Simulation summary

We ran PBE on an atomically thin sheet of Hf2Sn2Te3SSe4 (remark: doubtful) and found that its work function is 5.54 eV.
When a W2CSi(11-20) slab (No. 187) (10.4 Å thick layer) is calculated with r2SCAN, the work function is 4.52 eV.
We ran PBE on an ordered Hf0.5Ti0.5Si(010) slab (No. 11) (5.5 Å thick layer) and found that its work function is 3.74 eV.
When a PdNiSi2(010) slab (No. 26) (11.7 Å thick layer) is calculated with PBEsol, the work function is 4.38 eV.
We ran r2SCAN on a neutral arsenic vacancy (V_As) in a sheet of GeAsSe (24-atom host supercell) (remark: doubtful) and found that its work function is 4.67 eV.
We ran r2SCAN on the (11-20) surface of Ag2Cu2Al (R3m) (8.4 Å film) and found that its work function is 4.31 eV.
We ran PBEsol on a ZrWSi(010) slab (No. 46) (6.2 Å thick layer) and found that its work function is 3.48 eV.
When a Ti2CuAl(110) slab (No. 47) (9.2 Å thick layer) is calculated with rev-vdW-DF2, the work function is 4.41 eV.
We ran PBE on a MoRu(11-20) slab (No. 187) (8.2 Å thick layer) and found that its work function is 4.25 eV.
We ran PBE on a V2CrFe(110) slab (No. 123) (4.0 Å thick layer) (remark: doubtful) and found that its work function is 4.54 eV.
We ran PBEsol on a (111) film of Co (about 8 Å thick) and found that its work function is 5.11 eV.
We ran PBE on an ε-TaN(10-10) slab (No. 189) (16.6 Å thick layer) and found that its work function is 4.39 eV. In experiments on TaN (phase not stated), the work function is 4.3 eV (film, approximate, gate metal).